| Formula | System | Theory | Remark | Result |
|---|---|---|---|---|
| reaction Al(acac)Cl2* → Al(acac)Cl* + Cl* on Al-terminated NiAl(100) | acac: acetylacetonate | harmonic transition-state theory on RPBE//rev-vdW-DF2 | an adsorbate has partly split | log10(kf/s⁻¹) at 200 °C 11.9; log10(kf/s⁻¹) at 300 °C 12.0; log10(kf/s⁻¹) at 400 °C 12.0 |
| Mo(CO)6 adsorption complex on clean Pd(111) | molecular adsorption, coverage 0.95 nm⁻² | r2SCAN+rVV10 | this method missed its lab check; at best metastable, as a reacted form is lower in r2SCAN+rVV10 | ΔE_ads (negative means binding) -2.87 eV |
| amorphous SiO_x (x = 1.75) in a supercell of composition Si40O70 | reaction Si-O + HBr → Si-Br + H-O of one molecule with one Si-O bond, at a single typical bond 1.62 Å long, where the attacked silicon has 4 Si–O bonds and the leaving oxygen has 2 O–Si bonds 127° apart, ahead of the molecule's arrival | r2SCAN+rVV10 | the glass is a bond-switching model | QTAIM charge of the attacked Si center 3.26 e; net Bader charge on the departing O -1.63 e |
| substitutional nitrogen (N_O) near the interface in an amorphous Al2O3-on-InGaZnO4 stack, both layers amorphous | 0.6 Å into the amorphous InGaZnO4 from interface 2, at a site bonded to 1 Al + 1 Ga + 1 In, Fermi level at the VBM of amorphous InGaZnO4, against N2 molecules and O2 molecules | DFT-r2SCAN | one site in one model; includes a wider rearrangement of the stack; not converged with the cell's size; an unsure charge correction; its depth differs with its charge; not checked against measurements | formation energy (q = +5) 0.45 eV; formation energy (q = +4) 1.44 eV |